Simulation summary

At the r2SCAN level, Sc8CN3 (R-3m) shows a principal component of the electric field gradient at the carbon site of 0.76 ×10²¹ V/m², a (Vxx − Vyy)/Vzz at the C site of 0.00, a principal component of the electric field gradient at the nitrogen site of 0.82 ×10²¹ V/m², a (Vxx − Vyy)/Vzz at the N site of 0.76, a magnitude of the N quadrupole coupling constant of 0.403 MHz and a maximum nitrogen nuclear quadrupole resonance (NQR) frequency of 0.379 MHz.

According to r2SCAN, AlGa3Zn3 (R-3) has a principal component of the electric field gradient at the zinc site of -1.06 ×10²¹ V/m², a (Vxx − Vyy)/Vzz at the Zn site of 0.79, a magnitude of the Zn quadrupole coupling constant of 3.14 MHz, a maximum zinc nuclear quadrupole resonance (NQR) frequency of 0.859 MHz, a principal component of the electric field gradient at the gallium site of 1.06 ×10²¹ V/m² and a (Vxx − Vyy)/Vzz at the Ga site of 0.84.

According to r2SCAN, Ga2MnSc8 (Immm) has a principal component of the electric field gradient at the manganese site of -1.45 ×10²¹ V/m², a (Vxx − Vyy)/Vzz at the Mn site of 0.25, a magnitude of the Mn quadrupole coupling constant of 11.5 MHz, a maximum manganese nuclear quadrupole resonance (NQR) frequency of 3.42 MHz, a principal component of the electric field gradient at the gallium site of 4.01 ×10²¹ V/m² and a (Vxx − Vyy)/Vzz at the Ga site of 0.92.

At the r²SCAN+U level, MnNa2CsO4 (I-42m) shows a principal component of the electric field gradient at the oxygen site of 7.72 ×10²¹ V/m², a (Vxx − Vyy)/Vzz at the O site of 0.15, a magnitude of the O quadrupole coupling constant of 4.78 MHz and a maximum oxygen nuclear quadrupole resonance (NQR) frequency of 1.43 MHz.

According to r2SCAN, SnLi2SiS4 (Cm) has a principal component of the electric field gradient at the silicon site of 1.26 ×10²¹ V/m² and a (Vxx − Vyy)/Vzz at the Si site of 0.42.

At the r2SCAN level, GaCrIr2 (P4/mmm) shows a principal component of the electric field gradient at the chromium site of -1.20 ×10²¹ V/m², a (Vxx − Vyy)/Vzz at the Cr site of 0.00, a magnitude of the Cr quadrupole coupling constant of 4.35 MHz, a maximum chromium nuclear quadrupole resonance (NQR) frequency of 2.17 MHz, a principal component of the electric field gradient at the gallium site of -3.20 ×10²¹ V/m² and a (Vxx − Vyy)/Vzz at the Ga site of 0.00.

According to r2SCAN, DyPN2 (Pmmn) has a principal component of the electric field gradient at the phosphorus site of 14.7 ×10²¹ V/m², a (Vxx − Vyy)/Vzz at the P site of 0.63, a principal component of the electric field gradient at the nitrogen site of -3.47 ×10²¹ V/m², a (Vxx − Vyy)/Vzz at the N site of 0.81, a magnitude of the N quadrupole coupling constant of 1.71 MHz and a maximum nitrogen nuclear quadrupole resonance (NQR) frequency of 1.63 MHz.

According to r2SCAN, HfMgAc2S6 (P21/c) has a principal component of the electric field gradient at the hafnium site of 7.88 ×10²¹ V/m², a (Vxx − Vyy)/Vzz at the Hf site of 0.35, a magnitude of the Hf quadrupole coupling constant of 642 MHz and a maximum hafnium nuclear quadrupole resonance (NQR) frequency of 136 MHz.